formula, space group, functional, remark, magnetic moment [μB/atom]
Cd3Mo(H2PO3)8·4H2O, P1, r2SCAN+rVV10, the magnetic order is undecided, 0.06
Al₂FeZr₆, "P6̄2m, hexagonal", r²SCAN, -, 0.00
T′-La2CuO4, I4/mmm, r2SCAN+rVV10, -, 0.00
In₇Sb₂₄AsS₄₈, "Cm, monoclinic", r2SCAN+rVV10, -, 0.00
Pd₅AgSe₈, "F4̄3m, cubic", r²SCAN, -, 0.00
Ta₆Sr₃Si₄O₂₆, "P6̄2m, hexagonal", HSE, -, 0.00
ZrNb2C3, C2/m, r²SCAN, -, 0.00
TiBa₂O₄, "I4/mmm, tetragonal", HSE, -, 0.00
ordered Sn₀.₂₅Ge₀.₅Si₀.₂₅, "I4̄2d, tetragonal", GGA-PBEsol, -, 0.00
Lu31ScO32(O2)16, Cm, r²SCAN, -, 0.00
Na2NbI6, P321, r2SCAN+rVV10, -, 0.11
CuGePS, R3m, r²SCAN, -, 0.00